Compound & Symmetry & Theory & Magnetic moment [μB/atom] \\
\hline
orthorhombic HfTi$_2$N$_3$ (hafnium titanium nitride) & Immm & DFT-PBEsol & 0.0 \\